Computed values

formula & symmetry & system & theory & remark & result \\
\hline
Zr2CoNiSi4 & Pm, #6 & Hf dopant on a Zr site (Hf_Zr) (next to 2 Ni, 7 Si and 4 Zr), 12.5% Hf doping & PBEsol & - & density of states within about 0.4 eV of the Fermi energy 0.405 states/eV per atom \\
GeC2Si5 & Amm2, #38 & neutral Ge vacancy (V_Ge), 32-site supercell & r²SCAN+rVV10 & doubtful: the average over energy may be far from the value at the Fermi level itself, and can even change the other way & density of states within about 0.4 eV of the Fermi energy 0.154 states/eV per atom \\
SnC & C2/m, #12 & - & rev-vdW-DF2 & - & calculated bandgap energy 0.0 eV \\
D03 Fe3Ga & Fm-3m & - & PBEsol & - & E_form -0.1 eV per atom \\